Simulation summary

compound	system	theory	remark	result
initially bare Ni(110), after adsorbing 11.8 H per nm²	0.68 nm² cell	r2SCAN+rVV10	its electronic state is in doubt; this method missed its lab check on level shifts	φ 4.55 eV; change in work function from the unmodified surface 0.24 eV
the aqueous reaction CH3C(O)OOH + SiF(OH)2(SiH3) → CH3COOH + SiF(OH)2(OSiH3)	undissociated molecules at 1 mol/L in pure water, no explicit solvent	r2SCAN-D4/SMD//B3LYP-D4	checked against only a few measurements	ΔrG(25 °C) -528.7 kJ/mol
IrF6 on F-precovered Ir(111) (9.7 F/nm²)	1.03 nm² surface supercell	rev-vdW-DF2	this method missed its lab check on clean surfaces	ΔE_ads (negative for stable adsorption) -2.22 eV; coverage-induced change in adsorption energy from the clean surface (positive if weaker) 0.12 eV
pair of neutral Ru and Tl atoms in vacuum	spin-polarized (unrestricted), lowest state found	scalar-relativistic ωB97M-V	unlike r2SCAN's	number of spin-up minus spin-down electrons with the atoms 1.8 Å apart 1; number of spin-up minus spin-down electrons with the atoms 2 Å apart 1